Simulation summary

Calculations on paraelectric hexagonal YMnO3 [P63/mmc] with r2SCAN+U yield a first-neighbor distance r(Mn–O) of 1.86 Å and a first-neighbor distance r(Y–O) of 2.28 Å.